{"compound": "Ir(111) with a quarter monolayer of O adsorbed at fcc hollows in a (2×2) pattern", "system": "O atom (bonded to O, and to Ir of the surface) of intact adsorbed O3, coverage 0.98 per nm²", "method": "PBEsol ΔSCF on r²SCAN+rVV10 geometries", "remark": "not checked against measurements; at best metastable, as a reacted form is lower", "O 1s core-level shift vs. O-bonded O in gaseous O₃ (adsorbate-free surface work function added to the binding energy) [eV]": -5.09}
{"compound": "am-HfO₂ with a surface OH concentration of 6.7 per nm²", "system": "O atom (in Cl2HHfO; bonded to H and Hf, and to Hf of the surface; accepting an H bond from O) of the adsorbed product of the step O-HfCl3* + H2O → O-HfCl2(OH)* + HCl (earlier: HfCl4 binds at O-H and loses Cl as HCl), coverage 0.84 per nm²", "method": "r²SCAN ΔSCF on r²SCAN+rVV10 geometries", "remark": "not checked against measurements; one small patch, and a learned potential made the glass; the product may have lower forms", "ΔBE(O 1s) vs. gas-phase H₂O (reference O bonded to 2 H) [eV]": -3.42, "O 1s initial-state shift vs. O bound to 2 H in H₂O(g) [eV]": -0.12, "final-state relaxation contribution to the O 1s chemical shift from oxygen bonded to 2 hydrogen atoms in the free H₂O molecule [eV]": -3.30}
{"compound": "InGaZnO₄ (amorphous, low density, 4.75 g/cm³)", "system": "O atom (neighbours Ga at 1.85 Å (which has 4 O), Ga at 1.89 Å (3 O), In at 2.21 Å (5 O), In at 2.58 Å (5 O); 3.02 Å from the defect) at interstitial H (charge -1; as H on metal; nearest metals Ga at 1.5 Å, Ga at 3.2 Å and In at 4.0 Å)", "method": "LAK ΔSCF on r²SCAN geometries", "remark": "not checked against measurements; a learned potential made the glass; usually not the lowest form at this charge; without the cell's charged background, about 0.2 eV higher per unit of positive charge", "O 1s core-level binding energy shift relative to the O average in the defect-free film [eV]": 0.18}
{"compound": "a-HfO₂ and a-SiO₂ between two TiN(001) electrodes (+1.7 O/nm²)", "system": "O atom (bonded to 1 Ti at 2.06 Å, 2 Hf at 2.14 to 2.21 Å and 1 La at 2.48 Å; bonded to the added La; 2.1 Å into the amorphous HfO2 from the electrode's outer plane) at La on Hf's site (2.9 Å into the amorphous HfO2 from the electrode's outer plane) in a stack", "method": "r²SCAN ΔSCF", "remark": "atoms' shifts narrowly missed their lab check; one small model of the interface; includes a wider rearrangement of the stack; the shift's zero is unsure by a few tenths of an eV", "shift in the oxygen 1s core-electron binding energy from its mean between 3 and 5.5 Å from the metal in defect-free amorphous HfO₂ [eV]": -0.65}
{"compound": "HfO₂-on-SiO₂ dielectric stack on the (110) surface of silicon", "system": "O atom (bonded to 2 Si at 1.61 to 1.62 Å with an angle of 120°; 2.4 Å into the amorphous SiO2 from the Si/SiO2 interface at the channel's upper face) in a stack", "method": "r²SCAN ΔSCF on HSE06 geometries", "remark": "atoms' shifts narrowly missed their lab check; one small model of the interface", "O 1s CLS (ref. mean BE inside a-SiO₂ on the upper channel surface) [eV]": 0.10}
{"compound": "amorphous In-Zn oxide (In:Zn = 1:3)", "system": "O atom (of a hydroxyl; neighbours Zn at 1.98 Å (which has 4 O), In at 2.28 Å (5 O); H at 0.987 Å; 0.99 Å from the defect) at interstitial H (charge +1; as a hydroxyl; nearest metals Zn at 2.3 Å, In at 2.7 Å, Zn at 2.7 Å, Zn at 2.8 Å and In at 2.8 Å)", "method": "HSE06 ΔSCF on r²SCAN geometries", "remark": "a learned potential made the glass; without the cell's charged background, about 0.2 eV higher per unit of positive charge", "O 1s core-level binding energy shift relative to the O average in the defect-free film [eV]": 1.19}
{"compound": "amorphous Ga2O3", "system": "O atom (neighbours Ga at 1.84 Å (which has 4 O), Ga at 1.90 Å (5 O), Ga at 1.91 Å (5 O)), defect-free, quenched sample 1", "method": "r²SCAN ΔSCF", "remark": "not checked against measurements; a learned potential made the glass", "O 1s core-level binding energy shift relative to the O average in the defect-free film [eV]": 0.20}
{"compound": "O-precovered Ru(0001) (0.25 ML, hcp sites, 2×2)", "system": "O atom (in OS; bonded to S, and to Ru of the surface) of reacted SOCl2 (split into OS (on Ru) and 2 × Cl (on Ru)), coverage 0.99 per nm²", "method": "r²SCAN ΔSCF on r²SCAN+rVV10 geometries", "remark": "not checked against measurements; other products may be lower", "O 1s binding energy shift relative to O bonded to S in gas-phase SOCl₂ (work function of the adsorbate-free surface added) [eV]": -4.03, "O 1s CLS in the initial-state approximation, relative to O bonded to S in gas-phase SOCl₂, after addition of the adsorbate-free slab's work function [eV]": -0.48, "final-state contribution to the O 1s core-level shift relative to O bonded to S in gas-phase SOCl₂, with the work function of the adsorbate-free surface added [eV]": -3.55}
{"compound": "amorphous In-Ga-Zn oxide (In:Ga:Zn = 1:4:1)", "system": "O atom (neighbours Ga at 1.86 Å (which has 5 O), Ga at 1.93 Å (4 O), Ga at 1.99 Å (4 O), Zn at 2.38 Å (5 O); 2.2 Å from the defect) at an O vacancy holding one H (charge +1; as H on metal; the missing O was bonded to 3 Ga; nearest metals Ga at 1.8 Å, Ga at 2.0 Å, Ga at 2.2 Å, Ga at 3.1 Å and Zn at 3.1 Å)", "method": "HSE06 ΔSCF on r²SCAN geometries", "remark": "not checked against measurements; a learned potential made the glass; without the cell's charged background, about 0.2 eV higher per unit of positive charge", "O 1s core-level binding energy shift relative to the O average in the defect-free film [eV]": 1.04}
{"compound": "amorphous In-Ga-Zn oxide (In:Ga:Zn = 4:1:1)", "system": "O atom (neighbours Ga at 1.96 Å (which has 4 O), Zn at 2.01 Å (4 O), In at 2.05 Å (4 O); 1.81 Å from the defect) at an O vacancy (charge +2; the missing O was bonded to 3 In and 1 Ga; nearest metals Ga at 1.6 Å, In at 2.1 Å, In at 2.5 Å, In at 2.8 Å and In at 3.3 Å)", "method": "LAK ΔSCF on r²SCAN geometries", "remark": "not checked against measurements; a learned potential made the glass; without the cell's charged background, about 0.2 eV higher per unit of positive charge", "O 1s core-level binding energy shift relative to the O average in the defect-free film [eV]": 0.33}
{"compound": "ZrSiO₄", "space_group": "I4₁/amd, no. 141", "system": "Al(Si), charge -1, atom: O with 1 Al at 1.73 Å and 2 Zr at 2.04 to 2.20 Å, 1.7 Å from the defect", "method": "HSE06 ΔSCF on r²SCAN geometries", "remark": "such values missed their lab check", "O 1s core-level shift relative to the perfect crystal [eV]": -1.18}
{"compound": "HfZrO4", "space_group": "Pc", "system": "Al on Hf's site next to Al on Zr's site, polar orthorhombic phase, Hf and Zr in alternate (001) planes, charge -2, atom: O with 1 Al at 1.88 Å, 1 Zr at 2.03 Å and 1 Hf at 2.15 Å, 1.9 Å from the defect", "method": "r²SCAN ΔSCF", "remark": "such values missed their lab check", "O 1s binding energy shift with respect to the corresponding site in the pristine bulk [eV]": -1.04, "O 1s core-level shift with respect to the site-averaged pristine bulk value [eV]": -0.83, "initial-state contribution to the O 1s core-level shift relative to the same site in the perfect crystal [eV]": -1.17, "core-hole screening component of the oxygen 1s XPS chemical shift vs. the same crystallographic site in the defect-free crystal [eV]": 0.13}
{"compound": "amorphous HfO2 on amorphous InGaZn4O7", "system": "O atom (bonded to 1 H at 0.97 Å, 1 Zn at 1.98 Å and 1 Hf at 2.24 Å; bonded to the added H; 1.2 Å into the amorphous InGaZn4O7 from the interface) at an O vacancy with added NH (charge +4; 0.4 Å into the amorphous InGaZn4O7 from the interface) in a stack", "method": "HSE06 ΔSCF", "remark": "atoms' shifts narrowly missed their lab check; one small model of the interface; includes a wider rearrangement of the stack; atoms move off their sites; the passivant doesn't stay bonded at the defect", "O 1s chemical shift from the average binding energy in the bulk-like region of the amorphous InGaZn₄O₇ in the absence of the defect [eV]": 2.34}
{"compound": "amorphous In-Ga-Zn oxide (In:Ga:Zn = 1:2:1)", "system": "O atom (neighbours Ga at 1.80 Å (which has 4 O), In at 2.05 Å (6 O), In at 2.26 Å (5 O)), defect-free, quenched sample 4", "method": "HSE06 ΔSCF on r²SCAN geometries", "remark": "not checked against measurements; a learned potential made the glass", "O 1s core-level binding energy shift relative to the O average in the defect-free film [eV]": -0.43}
{"compound": "hydroxylated α-cristobalite SiO₂(101) (single silanols, 4.9 OH/nm²)", "system": "O atom (in C12H29HfO4; bonded to H, C and Hf; donating an H bond to O) of reacted Hf(OiPr)4 (turned into C12H29HfO4 (with H from the slab, on O)), coverage 0.61 per nm²", "method": "PBEsol ΔSCF on r²SCAN+rVV10 geometries", "remark": "not checked against measurements; other products may be lower", "core-level O 1s binding-energy shift (relative to O bonded to C and Hf in gaseous Hf(OiPr)4) [eV]": 1.87}
{"compound": "anatase TiO₂", "system": "N(O), charge -1, atom: O with 3 Ti at 1.89 to 2.12 Å, 4.0 Å from the defect", "method": "HSE06 ΔSCF on r²SCAN geometries", "remark": "such values missed their lab check", "O 1s core-level shift relative to the perfect crystal [eV]": -0.24}
{"compound": "a-In–Ga–Zn–O with cation ratio In:Ga:Zn = 2:2:1", "system": "O atom (neighbours Ga at 1.82 Å (which has 4 O), Zn at 2.04 Å (5 O), In at 2.20 Å (6 O)), defect-free, quenched sample 1", "method": "LAK ΔSCF on r²SCAN geometries", "remark": "not checked against measurements; a learned potential made the glass", "O 1s core-level binding energy shift relative to the O average in the defect-free film [eV]": 0.24}
{"compound": "amorphous In-Ga-Zn oxide (In:Ga:Zn = 1:1:4)", "system": "O atom (neighbours Zn at 1.91 Å (which has 4 O), Zn at 1.96 Å (4 O), Zn at 2.00 Å (4 O), Zn at 2.11 Å (4 O); 3.46 Å from the defect) at an O vacancy holding one H (charge +1; as H on metal; the missing O was bonded to 4 Zn; nearest metals Zn at 2.1 Å, Zn at 2.3 Å, Zn at 2.4 Å, Zn at 2.6 Å and Zn at 3.3 Å)", "method": "HSE06 ΔSCF on r²SCAN geometries", "remark": "not checked against measurements; a learned potential made the glass; includes a lasting rearrangement of the glass; without the cell's charged background, about 0.2 eV higher per unit of positive charge", "O 1s core-level binding energy shift relative to the O average in the defect-free film [eV]": 0.03}
{"compound": "a-In-Ga-O (cation ratio In:Ga = 1:5)", "system": "O atom (neighbours Ga at 1.80 Å (which has 4 O), Ga at 1.91 Å (6 O), Ga at 1.94 Å (6 O)), defect-free, quenched sample 2", "method": "r²SCAN ΔSCF", "remark": "not checked against measurements; a learned potential made the glass", "O 1s core-level binding energy shift relative to the O average in the defect-free film [eV]": -0.36}
{"compound": "a-In-Zn-O (cation ratio In:Zn = 1:1)", "system": "O atom (neighbours In at 2.08 Å (which has 5 O), In at 2.11 Å (5 O), In at 2.28 Å (6 O), In at 2.49 Å (6 O)), defect-free, quenched sample 1", "method": "LAK ΔSCF on r²SCAN geometries", "remark": "not checked against measurements; a learned potential made the glass", "O 1s core-level binding energy shift relative to the O average in the defect-free film [eV]": 0.07}
{"compound": "Hf₀.₅Zr₀.₅O₂-on-SiO₂ dielectric stack on the (001) surface of silicon", "system": "O atom (bonded to 1 Si at 1.64 Å and 1 Hf at 1.96 Å with an angle of 127°; 2.0 Å into the amorphous SiO2 from the SiO2/Hf0.5Zr0.5O2 interface nearest the channel's upper face) in a stack", "method": "PBEsol ΔSCF on HSE06 geometries", "remark": "atoms' shifts narrowly missed their lab check; one small model of the interface; a final state kept from drawing electrons into an empty level", "O 1s CLS (ref. mean BE inside a-SiO₂ on the upper channel surface) [eV]": -0.73, "O 1s binding energy shift due to initial-state effects, relative to the line averaged over the interior of the amorphous SiO₂ film on the channel's upper side [eV]": -0.18, "final-state contribution to the O 1s core-level shift relative to the mean line inside the amorphous SiO₂ on the upper face of the channel [eV]": -0.55}
{"compound": "a-In-Zn-O (cation ratio In:Zn = 1:5)", "system": "O atom (neighbours Zn at 1.96 Å (which has 4 O), Zn at 1.97 Å (4 O), Zn at 2.08 Å (4 O), Zn at 2.18 Å (3 O); 2.72 Å from the defect) at an O vacancy (charge 0; the missing O was bonded to 4 Zn; nearest metals Zn at 1.4 Å, Zn at 1.7 Å, Zn at 2.1 Å, Zn at 2.5 Å and Zn at 3.6 Å)", "method": "LAK ΔSCF on r²SCAN geometries", "remark": "not checked against measurements; a learned potential made the glass", "O 1s core-level binding energy shift relative to the O average in the defect-free film [eV]": -0.09}
{"compound": "SiO₂ on a 4H-SiC(11̄00) substrate", "system": "O atom (bonded to 1 H at 1.04 Å, 1 C at 1.53 Å and 1 Si at 1.79 Å; bonded to the added H; 0.3 Å into the amorphous SiO2 from the interface) at interstitial H (charge +1; 0.5 Å into the amorphous SiO2 from the interface) in a stack", "method": "r²SCAN ΔSCF on HSE06 geometries", "remark": "atoms' shifts narrowly missed their lab check; one small model of the interface", "O 1s chemical shift from the average binding energy in the bulk-like region of the amorphous SiO₂ in the absence of the defect [eV]": 2.30}
{"compound": "a-In-Zn-O (cation ratio In:Zn = 2:1)", "system": "O atom (neighbours Zn at 1.92 Å (which has 4 O), Zn at 1.97 Å (4 O), Zn at 2.03 Å (4 O), In at 2.22 Å (6 O); 2.7 Å from the defect) at an O vacancy holding two H (charge 0; as two H on metals; the missing O was bonded to 2 In and 2 Zn; nearest metals In at 2.1 Å, Zn at 2.2 Å, Zn at 2.3 Å, In at 2.3 Å and Zn at 3.3 Å)", "method": "r²SCAN ΔSCF", "remark": "not checked against measurements; a learned potential made the glass", "O 1s core-level binding energy shift relative to the O average in the defect-free film [eV]": -0.25}